DFT results

We ran B3LYP-D4/C-PCM on the third transition state in the aqueous cleavage of the Si-C bond of SiF3-C6H5 (a cluster model of a low-k film, as made or after a plasma) by HF2⁻ (3 further explicit waters, etchant at 1 mol/L, associative path; at this point: Si-C breaks and H transfer) and found that its Si-C distance (bond to the leaving group) is 2.137 Å and its magnitude of the imaginary frequency is 1252 cm-1.